HSE06 run on Ga3Al5N7P (P3m1), Si substituting for Al (site 2 of 5), 1 in 15 finished: computed energy gap between occupied and unoccupied states = 0.000 eV
DSH run on BaGa2B2O7 (Cmcm), aluminum dopant on a gallium site (Al_Ga), 1 out of 4 finished: computed largest gap near E_F = 8.293 eV, computed energy gap between occupied and unoccupied states = 8.293 eV
r²SCAN run on LaRh2Zn3 (P6/mmm), neutral rhodium-site vacancy (V_Rh), 36-atom supercell, referenced to the pure elements finished: ΔE_f = 1.44 eV
r²SCAN+D3(BJ)+SOC run on Al3PAs2 (Pm), carbon dopant on a phosphorus site (C_P) (site 1 of 2), 1 out of 8 finished: substitution energy = 2.55 eV
HSE06 run on K2NaCoN6O12 (Fm-3), neutral hydrogen interstitial defect (H_i), 44-atom supercell, referenced to the pure elements finished: ΔE_f = 0.66 eV
HSE06 run on LiBaP (P-6m2), neutral P vacancy, 54-atom cell (remark: doubtful) finished: computed largest gap near E_F = 0.758 eV
HSE06 run on RbBi2Br7 (P-1), (010) surface, slab thickness = 9.1 Å finished: computed electronic band gap = 3.76 eV
HSE03 run on LaMnAl11 (P-1) finished: D(E) averaged from about 0.4 eV below to about 0.4 eV above E_F = 0.393 states/eV per atom
PBEsol run on L1₂-ordered Pt3Ag, iridium dopant on a silver site (Ir_Ag), 1 out of 8 finished: D(E) averaged from about 0.4 eV below to about 0.4 eV above E_F = 0.985 states/eV per atom
vdW-DF-cx run on CaFePN (P4/nmm), (100) surface, slab thickness = 5.4 Å finished: D(E) averaged from about 0.2 eV below to about 0.2 eV above E_F = 0.422 states/eV per atom, spin polarization near E_F = -29.51 %, largest on-site spin moment = 1.525 Bohr magnetons
rVV10 run on Hf2SSe3 (Pmn21), sheet, 1 layer finished: IP = 5.78 eV
r²SCAN-L run on CsRbCa2H6 (Fm-3m) finished: average volume per atom = 18.6 Å^3/atom